Computed values

Crystal	Symmetry	Theory	Remark	Magnetic moment [μB/atom]
vanadium(II) oxide	C2/m	r2SCAN	-	0.00
Fe2MgSe4	P-1	r2SCAN	-	0.00
BaVO3	Pm-3m	r2SCAN	-	0.20
Al4C2SeS	P3m1	HSE06	-	0.00
BeHf6Sb2	P-62m	PBEsol	-	0.00
Al8Mn5	I-43m	r2SCAN	-	0.00
Mo11W12CrO48	Cmmm	r²SCAN+U	-	0.67
InLaSr	P63/mmc	r2SCAN	-	0.00
Zr4TaAl3	I4/mcm	PBEsol	-	0.00
Y3Pd2	R-3	r²SCAN+rVV10	-	0.00
MgHf3N4	Pm-3m	r²SCAN+rVV10	-	0.00
Mn5Sn7	I4mm	r2SCAN	the magnetic order is undecided	0.91